Compound & Symmetry & Functional & Result \\
\hline
Li$_2$MnO$_2$ & Immm & DFT-r2SCAN & D$_{calc}$ 3.43 g cm⁻³; atomization energy per atom 4.37 eV per atom \\
Mg$_{13}$Ni$_2$Pb$_2$ & Immm & DFT-r2SCAN & net spin moment 0.0 μB/atom \\